Calculated properties

Formula  Space group  Functional  Remark  Highest zone-center phonon frequency [cm-1]
MgPb<sub>2</sub>S<sub>4</sub>Sn  P2/m  DFT (PBEsol)  without LO-TO splitting  242